Computed values

## a regular Si-O bond near the interface of HfO2/nitrided SiO2 on Si(001), 1.4 Å into the amorphous SiO2 from interface 2, the first interface of SiO2 with HfO2, total charge 0, reaction: Si-O + H2 → Si-H + H-O
RPBE + transition-state theory with a kT/h prefactor results
remark: one path at one site in one model; an end point may not be fully relaxed; not checked against measurements
base-10 logarithm of the reverse rate constant (s⁻¹) including zero-point energy at 125 °C: 6.8
base-10 logarithm of the reverse rate constant (s⁻¹) including zero-point energy at 400 °C: 9.5

## a Ge dangling bond (backed by three O) near the interface of GeO2 on Ge(001), 3.7 Å into the amorphous GeO2 from interface 2, total charge 0, reaction: Ge• + H2O → Ge-OH + H
LC-ωPBE + transition-state theory with a kT/h prefactor results
remark: one path at one site in one model; the released atom ends up bonded, not free; not checked against measurements
base-10 logarithm of the reverse rate constant (s⁻¹) including zero-point energy at 125 °C: -6.5
base-10 logarithm of the reverse rate constant (s⁻¹) including zero-point energy at 400 °C: 1.7

## interface model 2 of SiO2 on Si(001), Si dangling bond (backed by three Si, a centre of the Pb family) near the interface, 1.2 Å into the Si from interface 2, total charge 0, reaction: Si-H + NH3 → Si-NH2 + H2
HISS + transition-state theory with a kT/h prefactor results
remark: one path at one site in one model; the bonds that change differ from those named; the products have a lower arrangement; not checked against measurements
base-10 logarithm of the reverse rate constant (s⁻¹) including zero-point energy at 125 °C: 3.6
base-10 logarithm of the reverse rate constant (s⁻¹) including zero-point energy at 400 °C: 7.7

## Si DB (SiO2≡Si•) near the SiO2/strained Si0.75Ge0.25(110) interface (Si0.75Ge0.25 lattice-matched to Si), 1.4 Å into the amorphous SiO2 from interface 1, total charge 0, reaction: Si• + NH3 → Si-NH2 + H
HSE06 + transition-state theory with a kT/h prefactor results
remark: one path at one site in one model; the bonds that change differ from those named; the released atom ends up bonded, not free; only one step of a longer route, starting from an intermediate; not checked against measurements
base-10 logarithm of the reverse rate constant (s⁻¹) including zero-point energy at 125 °C: 6.4
base-10 logarithm of the reverse rate constant (s⁻¹) including zero-point energy at 400 °C: 9.3